{"formula": "amorphous In-Ga-O with In:Ga = 1:5", "case": "Ga atom (bonded to 4 O at 1.82 to 1.87 Å) (the lower in coupling of 2 such), melt-quench model no. 3, without defects", "xc": "LAK on r²SCAN geometries", "remark": "such values missed their lab check; a learned potential made the glass; the sign means little, as η is near 1", "quadrupole interaction constant C_Q of the ⁷¹Ga nucleus [MHz]": -15.3}
{"formula": "Al3Sc", "sg": "Pm-3m", "case": "L12 structure, in uniaxial strain normal to (110), lateral lattice held", "xc": "RPBE", "remark": "past the first instability in r2SCAN", "true stress σ at a tensile strain of 24% [GPa]": 12.7, "true stress σ at a tensile strain of 27% [GPa]": 13.1, "true stress σ at a tensile strain of 30% [GPa]": 13.4, "true stress σ at a tensile strain of 33% [GPa]": 13.7, "true stress σ at a tensile strain of 36% [GPa]": 13.7, "true stress σ at a tensile strain of 39% [GPa]": 13.6}